Simulation summary

Compound & System & Functional & Remark & Quadrupole coupling C_Q of ⁶⁷Zn [MHz] \\
\hline
InGaZnO$_4$ in a low-density amorphous state at 5.24 g/cm³ & Zn atom (bonded to 4 O and 1 H; to 5 O without the defect; 2.02 Å from the defect) at an O vacancy holding two H (charge +2; as one H on metal and a hydroxyl; the missing O was bonded to 2 In and 2 Zn; nearest metals Zn at 1.9 Å, Zn at 2.0 Å, In at 2.3 Å, In at 2.7 Å and Ga at 3.5 Å) & LAK on r2SCAN geometries & such values missed their lab check; a learned potential made the glass & 40.4 \\